Calculated properties

LAK gives TiN(001)/a-HfO₂/TiN(001) stack with an interstitial O (depth in electrode 3.2 Å (from interface 1), sheet density 8.6×10¹³ cm⁻²) (remark: one site in one model; not checked against measurements) a formation energy at the electrode's Fermi level (against O2 molecules) of 1.90 eV.